{"compound": "silver at the Σ13 (431)[1̄11] symmetric tilt boundary of body-centered cubic Mo", "system": "one solute atom per 1.01 nm²", "method": "r2SCAN", "remark": "this method missed its lab check", "energy change on moving the solute from a substitutional site in bulk Mo to the most stable segregation site [eV]": -0.73}
{"compound": "Re at the coincidence interface of Mo(110) with β-Si3N4(0001)", "system": "one solute atom per 1.05 nm², matched at 15:2 surface cells, rotated by 19.5°, Si3N4 strained by 3.6% and 1.5%", "method": "r2SCAN", "remark": "not checked against measurements; an idealized interface, with no sites tried inside the Si3N4", "energy change on moving the solute from a substitutional site in bulk Mo to the most stable segregation site [eV]": -0.45}
{"compound": "Ti at the coincidence interface of Mo(110) with Ti-terminated TiN(111)", "system": "one solute atom per 0.98 nm², matched at 14:13 surface cells, rotated by 0.8°, TiN strained by 0.2% and -2.7%", "method": "r2SCAN", "remark": "not checked against measurements; an idealized interface, with no sites tried inside the TiN", "energy change on moving the solute from a substitutional site in bulk Mo to the most stable segregation site [eV]": 0.16}
{"compound": "zinc at the coincidence-lattice interface of molybdenum (110) with the aluminum-terminated (0001) face of α-phase Al₂O₃", "system": "one solute atom per 0.77 nm², matched at 11:4 surface cells, rotated by 7.1°, Al2O3 strained by 2.4% and -3.9%", "method": "RPBE", "remark": "not checked against measurements; an idealized interface, with no sites tried inside the Al2O3; the cell's two interfaces act on each other across the thin layer", "energy change on moving the solute from a substitutional site in bulk Mo to the most stable segregation site [eV]": -0.91}
{"compound": "tantalum at the coincidence-lattice interface of molybdenum (110) with the oxygen-terminated (0001) face of α-quartz SiO₂", "system": "one solute atom per 1.19 nm², matched at 17:6 surface cells, rotated by 4.7°, SiO2 strained by -0.9% and -4.3%", "method": "PBEsol", "remark": "not checked against measurements; an idealized interface, with no sites tried inside the SiO2; the partner has distorted", "energy change on moving the solute from a substitutional site in bulk Mo to the most stable segregation site [eV]": -0.46}
{"compound": "Mo(110)/BCC Ta(110) coincidence interface doped with Al", "system": "substituting for Mo 1.3 Å from the interface plane, one solute atom per 0.63 nm², matched at 9:8 surface cells, rotated by 19.5°, Ta strained by 1.1% and 1.1%", "method": "r2SCAN", "remark": "not checked against measurements; an idealized interface, with no sites tried inside the Ta; an atom of the conductor has entered the other material", "energy change on moving the solute from a substitutional site in bulk Mo to the segregation site [eV]": 0.13}
{"compound": "Ti segregated to the coincidence interface between Mo(110) and Si-terminated 3C-SiC(111)", "system": "one solute atom per 0.84 nm², matched at 6:5 surface cells, rotated by 19.5°, SiC strained by 2.3% and 0.2%", "method": "RPBE", "remark": "not checked against measurements; an idealized interface, with no sites tried inside the SiC", "energy change on moving the solute from a substitutional site in bulk Mo to the most stable segregation site [eV]": -0.15}